DFT results

compound & symmetry & case & functional & remark & heat of formation [eV atom⁻¹] \\
\hline
Sb2SeTe2 & - & 2D slab & r²SCAN+D3(BJ) & doubtful: it includes the strain energy of another functional's geometry & -0.09 \\
CdHgZn2Se4 & P3m1 & (1,1) superlattice & PET-OMat-S (machine-learned potential) & - & -0.53 \\
ordered Sc0.5In0.5N & R-3m & - & PET-OMat-S (machine-learned potential) & - & -0.82 \\
NaAgIn2Se4 & I-4 & (1,1) superlattice & WC & doubtful: it includes the strain energy of another functional's geometry & -0.56 \\
In2GaAlSb2As2 & P-4m2 & 4 + 4 superlattice & PET-MAD-S 1.6 (machine-learned potential) & - & -0.31 \\
Li2SrTa2O7 & I4/mmm & - & AM05 & - & -2.86 \\
NaLaTi2O6 & P4/mmm & - & SevenNet-l3i5 (machine-learned potential) & - & -3.04 \\
Y2ScInN4 & R-3m & (1,1) superlattice & PET-MAD-S 1.6 (machine-learned potential) & - & -1.53 \\
Co2NiPdSi3Ge & Pm & 2 + 2 superlattice & r²SCAN & doubtful: it includes the strain energy of another functional's geometry & -0.36 \\
Sc2NbVSi4 & Pm & (2,2) superlattice & optB88-vdW & - & -0.61 \\
PtNiSi2 & Pmn21 & - & DFT-LDA & - & -0.66 \\
WReSe4 & P-6m2 & - & PBE+D3(BJ) & - & -0.32 \\
BaSrAl8 & P4/nmm & 2 + 2 superlattice & GGA-PBEsol & - & -0.23 \\
SrScSi4 & I-4m2 & - & r²SCAN & - & -0.35 \\
Ag4TiSe4 & I-42m & - & GGA-PBEsol & - & -0.38 \\
ZnCdC2O6 & R32 & (2,2) superlattice & GGA-PBE & doubtful: it includes the strain energy of another functional's geometry & -1.39 \\
BaSrTiRuO6 & P4mm & (1,1) superlattice & SevenNet-0 (machine-learned potential) & - & -2.47 \\
TaWCN & P3m1 & (1,1) superlattice & DFT-LDA & - & -0.20 \\
GaAlSbAs & Pm & (3,3) superlattice & GGA-PBE & - & -0.27 \\
ordered Cd0.5Hg0.5As2 & F222 & (1,1) superlattice & LAK & doubtful: it includes the strain energy of another functional's geometry & 0.03 \\
Pb2HfZrO6 & P4mm & (2,2) superlattice & SevenNet-l3i5 (machine-learned potential) & - & -2.49 \\
CaMgCd2Cl8 & P2/m & (1,1) superlattice & PBE+D3(BJ) & - & -1.73 \\
ScSbTe3 & - & 2D slab & r²SCAN+D3(BJ) & - & -0.70 \\
TiWC & P3m1 & - & r²SCAN & doubtful: it includes the strain energy of another functional's geometry & -0.53 \\